## As on Ga's site near the interface of Al2O3 on cation-terminated In0.5Ga0.5As(001), 0.6 Å into the In0.5Ga0.5As from interface 1, the upper cation-terminated (001) face of In0.5Ga0.5As against Al2O3, at a site bonded to 2 As + 2 O
HISS results
remark: one site in one model; one charge is only metastable; the same calculation in HSE06 missed its lab check
Et − Ev (-1/-2), In₀.₅Ga₀.₅As: 1.92 eV